At the r²SCAN level, SnGe6STe6 [Cm] shows an a of 7.822 angstrom, a b of 4.184 angstrom and a cell length c of 24.12 angstrom. At the r²SCAN level, pyrite PdN2 [Pa-3] shows a volume of 10.6 A^3/atom. At the HSE06 level, YBiO2Se [Cmcm] shows a calculated band gap of 2.27 eV. According to HSE06, aluminum on the zinc site (Al_Zn) (site 2 of 2) in MgCdZnSe3 [P3m1] (1 in every 6 substituted) has a calculated E_gap (HOMO-LUMO) of 0.000 eV. According to SCAN+rVV10, ordered Sr1.5Ca1.5Ga2P4 [C2] (remark: doubtful: it includes the strain energy of another functional's geometry) has a ΔH_mix relative to Sr3Ga2P4 (C2/c) and Ca3Ga2P4 (C2/c) of 8.218 meV atom⁻¹. According to rMS-RPBEl, iodine on the selenium site (I_Se) in Y8SiSe3S4 [R-3m] (1 in every 6 substituted) (remark: doubtful: it includes the strain energy of another functional's geometry) has a substitutional energy of 2.57 eV. At the PET-OMat-S (machine-learned potential) level, W2Mo2Co [P1] shows a volume of 15.1 A^3/atom. At the MACE-MPA-0 (machine-learned potential) level, TiNbO4 [Pmma] shows a volume of 18.5 A^3/atom. According to HSE06, neutral antisite lanthanum on the yttrium sublattice (La_Y) in LaYInGa [P4mm] (supercell size: 32 atoms, reference: pure elements) (remark: doubtful: it includes the strain energy of another functional's geometry) has a formation enthalpy of 0.16 eV. At the PBEsol level, NpNi2 [C2/m] shows a D(E) averaged from about 0.4 eV below to about 0.4 eV above E_F of 1.954 states/eV per atom and a max. atomic spin moment m_s of 2.958 μB. According to HSE06, Cu substituting for Ir in MgTaIrZn [F-43m] (1 in 8) has a calculated E_gap (HOMO-LUMO) of 0.000 eV. According to LDA, a neutral B vacancy (3-fold site) in CsB3H8 [Cmcm] (72-atom cell) has a net spin magnetization integrated over the cell of 1 μB and a max. atomic spin moment m_s of 0.428 μB. According to r2SCAN-L, phosphorus on the tellurium site (P_Te) in Zr6AlTe2 [P31m] (1 in every 6 substituted) has a D(E) averaged from about 0.4 eV below to about 0.4 eV above E_F of 0.694 states/eV per atom. At the PET-OMAD-S (machine-learned potential) level, a neutral Pd-on-Mg antisite in MgZrPd2 [P4/mmm] (32-atom cell, from the pure elements) shows a formation enthalpy of 0.40 eV. According to TM, the (100) surface of PdCu3 [I4/mmm] (9.2 Å film) has a work function φ of 4.79 eV. At the r²SCAN level, a (001) slab of Au2Ag8Zn (~12 Å thick, indexed on the ordered crystal's axes, outermost Ag replaced by Mg) shows a D(E) averaged from about 0.2 eV below to about 0.2 eV above E_F of 0.302 states/eV per atom.